optB86b-vdW on r2SCAN geometries run on tetragonal NbAl3 in I4/mmm, Ga dissolved, chemical-potential range limited by precipitation of the pure elements or by vacancies forming spontaneously, without other compounds as competing phases (remark: the same calculation in r2SCAN missed its lab check) finished: activation energy for Al-vacancy-mediated diffusion at equilibrium under Nb-rich conditions, referenced to the most stable site = 2.54 eV, equilibrium activation energy for diffusion by the Al vacancy mechanism, relative to its most stable site (Al-rich limit) = 3.10 eV